First-principles data

Task: estimate the r²SCAN ΔSCF on r²SCAN+rVV10 geometries result for an S atom (bonded to 2 H, and to Zr of the surface; donating an H bond to O) of intact adsorbed H2S on (-111)-oriented monoclinic ZrO2 after surface hydroxylation (4.5 × 10¹⁴ OH/cm² in bridging sites) (surface coverage 0.75 nm⁻²) (remark: its lab check passed, but had no case like this; at best metastable, as a reacted form is lower).
Answer: core-level S 2p3/2 binding energy (from the vacuum level of the adsorbate-free surface, calibrated to one measured line) 168.69 eV